1. amorphous oxide of In and Ga in the atomic ratio 1:5, O atom (bonded to 2 In and 2 Ga; 3.05 Å from the defect) at interstitial H (charge -1; as a hydroxyl; nearest metals Ga at 2.4 Å, Ga at 2.7 Å, In at 2.7 Å, Ga at 2.8 Å and In at 3.2 Å): LAK on r2SCAN geometries (remark: such values missed their lab check; a learned potential made the glass; it may ionize in a larger cell; metals trap two of the electrons, and in HSE06 such forms are almost never as stable as charge +1) ¹⁷O quadrupolar coupling constant C_Q 2.79 MHz
2. amorphous oxide of In and Ga in the atomic ratio 1:2, O atom (bonded to 3 In and 1 Ga; 3.18 Å from the defect) at an O vacancy with one H 4.3 Å away (charge +1; as H on metal; the missing O was bonded to 1 In and 2 Ga; the metals nearest to the vacant site are Ga at 1.9 Å, In at 2.0 Å, Ga at 2.3 Å, In at 2.9 Å and Ga at 3.5 Å): DFT (r2SCAN) (remark: such values missed their lab check; a learned potential made the glass) ¹⁷O quadrupolar coupling constant C_Q 3.18 MHz, EFG asymmetry parameter η 0.17
3. amorphous In-Ga-Zn oxide (In:Ga:Zn = 1:3:2), O atom (bonded to 1 In and 2 Ga; 3.64 Å from the defect) at interstitial H (charge +1; as a hydroxyl; nearest metals Ga at 2.3 Å, Ga at 2.4 Å, Zn at 2.5 Å, Zn at 2.9 Å and Ga at 3.1 Å): LAK on r2SCAN geometries (remark: such values missed their lab check; a learned potential made the glass; includes a lasting rearrangement of the glass) ¹⁷O quadrupolar coupling constant C_Q 2.73 MHz
4. amorphous oxide of Ga and Zn in the atomic ratio 5:1, O atom (neighbours Ga at 1.82 Å (which has 4 O), Ga at 1.95 Å (5 O), Ga at 1.96 Å (4 O); 3.38 Å from the defect) at an O vacancy holding one H (charge -1; as H on metal; the missing O was bonded to 2 Ga and 1 Zn; nearest metals Ga at 1.6 Å, Ga at 1.6 Å, Zn at 2.3 Å, Ga at 2.9 Å and Ga at 3.1 Å): HSE06 on r2SCAN geometries (remark: such values missed their lab check; a learned potential made the glass; metals trap two of the electrons) ¹⁷O quadrupolar coupling constant C_Q 5.80 MHz, EFG asymmetry parameter η 0.32
5. amorphous oxide of Ga and Zn in the atomic ratio 2:1, O atom (bonded to 2 Ga and 1 Zn; 3.62 Å from the defect) at an O vacancy (charge 0; the missing O was bonded to 2 Ga and 1 Zn; nearest metals Ga at 1.5 Å, Ga at 1.6 Å, Zn at 2.4 Å, Zn at 3.1 Å and Ga at 3.2 Å): DFT (r2SCAN) (remark: such values missed their lab check; a learned potential made the glass) ¹⁷O quadrupolar coupling constant C_Q 5.82 MHz, EFG asymmetry parameter η 0.83
6. amorphous oxide of In and Zn in the atomic ratio 1:1, O atom (bonded to 2 In and 1 Zn at 1.90 to 2.09 Å), sample 6, generated by quenching, no defect introduced: LAK on r2SCAN geometries (remark: such values missed their lab check; a learned potential made the glass) ¹⁷O quadrupolar coupling constant C_Q 4.56 MHz
7. amorphous In-Ga-Zn oxide (In:Ga:Zn = 10:1:1), O atom (bonded to 4 In; 3.10 Å from the defect) at interstitial H (charge -1; as H on metal; nearest metals In at 1.7 Å, In at 2.0 Å, In at 3.1 Å, In at 3.5 Å and Ga at 3.7 Å): DFT (r2SCAN) (remark: such values missed their lab check; a learned potential made the glass; usually not the lowest form at this charge; the sign means little, as η is near 1) ¹⁷O quadrupolar coupling constant C_Q 1.25 MHz, EFG asymmetry parameter η 0.97
8. amorphous In-Ga-Zn-O (In:Ga:Zn = 1:4:1), O atom (bonded to 3 Ga; 2.94 Å from the defect) at an O vacancy holding two H (charge 0; as two H on metals; the missing O was bonded to 2 Ga and 1 Zn; nearest metals Ga at 1.8 Å, Ga at 2.4 Å, Zn at 2.6 Å, Ga at 3.0 Å and Ga at 3.6 Å): HSE06 on r2SCAN geometries (remark: such values missed their lab check; a learned potential made the glass; includes a lasting rearrangement of the glass) ¹⁷O quadrupolar coupling constant C_Q 5.12 MHz